First-principles data

[rev-vdW-DF2] NbTiB2 in Amm2, no. 38 (remark: doubtful: the average over energy may be far from the value at the Fermi level itself, and can even change the other way): mean density of states in a window of roughly ±0.4 eV centred on EF = 0.417 states/eV per atom
[DFT-LDA] ZrTi2TaSi8 in Pmm2, Sb substituting for Si (site 4 of 8), 12.5% Sb: mean density of states in a window of roughly ±0.4 eV centred on EF = 0.479 states/eV per atom
[r²SCAN+rVV10] Co3Mo3Ge2Si2 in Pm, no. 6: mean density of states in a window of roughly ±0.4 eV centred on EF = 0.799 states/eV per atom
[revPBE] rocksalt titanium mononitride, neutral vacancy on the Ti sublattice, supercell size: 32 atoms: mean density of states in a window of roughly ±0.4 eV centred on EF = 0.410 states/eV per atom